Within r2SCAN shifted to the HSE06 gap, K3Ca2TcO6 (C2/m) is found to have a refractive index n$_b$ at 589 nm of 0.08, a RI at 589 nm (vibration direction 16° from a) of 1.78 and an index of refraction at 589 nm for light polarized 34° from the c-axis of 1.98. Within r2SCAN shifted to the HSE06 gap+SOC, BaBiO(AsO$_4$) (No. 2) is found to have an index of refraction at 589 nm for light polarized 32° from the c-axis of 1.92, a n(589 nm, E nearly ⊥ ac) of 1.96 and a RI at 589 nm (vibration direction 45° from a) of 2.00. NaBi$_3$O$_2$(PO$_4$)$_2$ (No. 1) was studied in r2SCAN shifted to the HSE06 gap+SOC, where its refractive index n at 37° from [010] (λ = 589 nm) equals 2.03, its index of refraction at 589 nm for light polarized 21° from the c-axis equals 2.04 and its RI at 589 nm (vibration direction 15° from a) equals 2.10. SrGdCoO$_4$ (No. 107) was studied in r2SCAN+U shifted to the HSE06 gap, where its real part of the refractive index at 589 nm with the electric field perpendicular to c equals 2.30 and its c-axis refractive index at 589 nm equals 2.34. MgCrO$_4$·5H$_2$O (No. 2) was studied in r2SCAN+rVV10 shifted to the HSE06 gap, where its index of refraction at 589 nm for light polarized 27° from the c-axis equals 1.73, its RI at 589 nm (vibration direction 50° from a) equals 1.76 and its refractive index n at 28° from [010] (λ = 589 nm) equals 1.76. RbCuCl$_4$ (No. 15) was studied in r2SCAN+rVV10 shifted to the HSE06 gap, where its index of refraction at 589 nm for light polarized 3° from the c-axis equals 2.49, its refractive index n$_b$ at 589 nm equals 2.79 and its n(589 nm) nearly ⊥ bc equals 3.44. Within r2SCAN+rVV10 shifted to the HSE06 gap, C$_{20}$H$_{14}$Br$_2$O$_2$ (No. 2) is found to have a refractive index n at 34° from [010] (λ = 589 nm) of 1.72, an index of refraction at 589 nm for light polarized 4° from the c-axis of 1.94 and a RI at 589 nm (vibration direction 38° from a) of 2.05. Within r2SCAN+U shifted to the HSE06 gap, cesium manganate (No. 62) is found to have a n (E ∥ a, λ = 589 nm) of 1.97, a refractive index n$_b$ at 589 nm of 2.04 and a c-axis refractive index at 589 nm of 1.94. Within r2SCAN+U shifted to the HSE06 gap, FrRa$_2$Cr$_2$F$_{11}$ (No. 139) is found to have a real part of the refractive index at 589 nm with the electric field perpendicular to c of 1.53 and a c-axis refractive index at 589 nm of 1.52. Within r2SCAN shifted to the HSE06 gap, Na3Ca2US6 (C2/m, no. 12) is found to have a refractive index at 589 nm normal to the ab plane of 2.16, a refractive index n$_b$ at 589 nm of 2.24 and a n (E ∥ a, λ = 589 nm) of 2.24. HoWO4Br (P-1) was studied in r2SCAN shifted to the HSE06 gap, where its refractive index n at 14° from [010] (λ = 589 nm) equals 1.94, its RI at 589 nm (vibration direction 19° from a) equals 2.01 and its refractive index at 589 nm normal to the ab plane equals 2.05. Within r2SCAN shifted to the HSE06 gap, ZnGaAlS$_4$ (No. 82) is found to have a real part of the refractive index at 589 nm with the electric field perpendicular to c of 2.34 and a c-axis refractive index at 589 nm of 2.35. Within r2SCAN shifted to the HSE06 gap, δ-yttrium sulfide (No. 11) is found to have a c-axis refractive index at 589 nm of 2.54, a refractive index n$_b$ at 589 nm of 2.56 and a refractive index n at 589 nm for polarisation normal to (100) of 2.58. Experiment gives Y2S3 (P21/m) a refractive index of 2.61 (at 589 nm) and a refractive index of 2.61 (at 589 nm, only one index listed). CsCuScCl5 (C2/c, no. 15) was studied in r2SCAN+rVV10 shifted to the HSE06 gap, where its index of refraction at 589 nm for light polarized 27° from the c-axis equals 1.84, its RI at 589 nm (vibration direction 48° from a) equals 1.93 and its refractive index n$_b$ at 589 nm equals 1.96. Within r2SCAN+rVV10 shifted to the HSE06 gap, Cs$_3$CeEr$_2$S$_6$ (No. 12) is found to have a refractive index at 589 nm normal to the ab plane of 2.03, a RI at 589 nm (vibration direction 32° from a) of 2.09 and a refractive index n at 32° from [010] (λ = 589 nm) of 2.09. AgOCN (P21/m) was studied in r2SCAN+rVV10 shifted to the HSE06 gap, where its RI at 589 nm (vibration direction 23° from a) equals 1.74, its refractive index n$_b$ at 589 nm equals 1.80 and its index of refraction at 589 nm for light polarized 20° from the c-axis equals 2.21. Li$_2$SrCaBr$_6$ (No. 146) was studied in r2SCAN+rVV10 shifted to the HSE06 gap, where its real part of the refractive index at 589 nm with the electric field perpendicular to c equals 1.82 and its c-axis refractive index at 589 nm equals 1.81. nickel tetrachloroaluminate (No. 15) was studied in r2SCAN+U+rVV10 shifted to the HSE06 gap, where its refractive index n at 589 nm for polarisation normal to (100) equals 1.73, its refractive index n$_b$ at 589 nm equals 1.75 and its c-axis refractive index at 589 nm equals 1.76. LiSrPuO5 (C2/c) was studied in r2SCAN shifted to the HSE06 gap, where its refractive index n$_b$ at 589 nm equals 2.15, its RI at 589 nm (vibration direction 10° from a) equals 2.16 and its refractive index n for 589 nm light polarised almost normal to the a–b plane equals 2.18. C$_{12}$H$_{14}$N$_4$O$_3$ (No. 2) was studied in r2SCAN+rVV10 shifted to the HSE06 gap, where its RI at 589 nm (vibration direction 43° from a) equals 1.54, its refractive index n at 28° from [010] (λ = 589 nm) equals 1.77 and its index of refraction at 589 nm for light polarized 14° from the c-axis equals 1.88. C$_2$H$_8$NCl (No. 11) was studied in r2SCAN+rVV10 shifted to the HSE06 gap, where its index of refraction at 589 nm for light polarized 41° from the c-axis equals 1.59, its RI at 589 nm (vibration direction 43° from a) equals 1.63 and its refractive index n$_b$ at 589 nm equals 1.64. C$_{22}$H$_{32}$Na$_2$O$_{16}$ (No. 2) was studied in r2SCAN+rVV10 shifted to the HSE06 gap, where its index of refraction at 589 nm for light polarized 42° from the c-axis equals 1.59, its index of refraction at 589 nm for light polarized 49° from the c-axis equals 1.71 and its refractive index n at 27° from [010] (λ = 589 nm) equals 1.80. Within r2SCAN shifted to the HSE06 gap, Ba$_2$PuO$_5$(OH) (No. 1) is found to have a RI at 589 nm (vibration direction 51° from a) of 2.02, a refractive index n at 11° from [010] (λ = 589 nm) of 2.10 and an index of refraction at 589 nm for light polarized 18° from the c-axis of 2.11. Within r2SCAN shifted to the HSE06 gap, SrSn$_4$(PO$_4$)$_6$ (No. 148) is found to have a real part of the refractive index at 589 nm with the electric field perpendicular to c of 1.64 and a c-axis refractive index at 589 nm of 1.65.